DFT results

Compound  System  Functional  Remark  Net s spin on the atom (in its PAW sphere) [electrons]  Net p spin on the atom (in its PAW sphere) [electrons]
low-density a-InGaZnO4 model with ρ = 5.24 g·cm⁻³  O atom (neighbours Ga at 1.96 Å (which has 3 O), In at 2.15 Å (5 O), In at 2.29 Å (6 O), In at 2.33 Å (6 O); 3.37 Å from the defect) at an O vacancy holding one H (charge 0; as H on metal; the missing O was bonded to 2 Ga and 1 Zn; nearest metals Ga at 1.8 Å, Ga at 2.0 Å, Zn at 2.3 Å, In at 3.4 Å and In at 3.9 Å)  DFT (r2SCAN)  a learned potential made the glass; it may ionize in a larger cell; this form is never the stable one in HSE06  0.009  0.059